Al7BeMgLi3Sb4Te8 in P1, no. 1 | HSE06 | computed band gap in the presence of spin-orbit coupling 1.71 eV
Bi2SnIn4Te in P-42m, no. 111 | r2SCAN+rVV10 | shear modulus μ 17 GPa | E-modulus 45 GPa
WMgN2 in R3m, no. 160 | DD-r2SCANH with spin-orbit coupling | DD-r2SCANH minimum direct gap minus fundamental gap 0.70 eV
Cu3Se2S in Cmcm | r2SCAN | V/N 18.5 Å3/atom
Zr36Cd18N19 in Amm2 | r2SCAN | shear modulus μ 81 GPa | E-modulus 203 GPa
VSr3O4N(100) surface in P21/c, no. 14 | r2SCAN | adsorption energy of intact H2 (r²SCAN) -0.14 eV
Ra2Ba2O(O2)3 in P2/m | r2SCAN+rVV10 | formation energy -2.21 eV per atom
Ta4Ir4Sr3Ba4KO24 in P-43m, no. 215 | r2SCAN | theoretical density 8.73 g cm⁻³ | E_hull (compound itself excluded from the hull) 25 meV per atom | E_coh 6.17 eV per atom | N(EF) 0.28 per eV per atom
Ba6Ta5O18 in R-3m | r2SCAN | shear modulus μ 69 GPa | E-modulus 178 GPa
InW8V in I4/mmm, no. 139 | r2SCAN | mean specific surface energy of the Wulff polyhedron 1.20 J m-2 | largest {hkl} Wulff area fraction 74 % | flatness of the crystal's equilibrium form 5.47 | elongation of the Wulff polyhedron 1 | sphericity of the equilibrium crystal shape 0.59 | formation energy of a 5 nm nanoparticle 0.265 eV per atom
Ni6Mo4Ge2C in Pm, no. 6, ISPIN = 1 | r2SCAN | theoretical density 9.41 g cm⁻³ | E_coh 5.11 eV per atom | N(EF) 0.806 per eV per atom
Al2Mg13O16(001) surface in C2/m, no. 12 | r2SCAN | E_surf 2.36 J m-2
TcLa15O16Se4S8(101) surface in Pmm2, no. 25 | r2SCAN (remark: perhaps lowered by a distortion) | E_surf 0.77 J m-2
Mg10Sb2Te7 in C2 | HSE06 | computed Eg^dir 2.56 eV | computed band gap in the presence of spin-orbit coupling 2.42 eV
PbB4O7 in Pmn21, no. 31, neutral oxygen-site vacancy (V_O) | r2SCAN | change in net spin moment caused by a single vacancy 0.00 μB
HfGeSe4 in P21/c, (010) surface | r2SCAN+rVV10 | E_surf 0.28 J m-2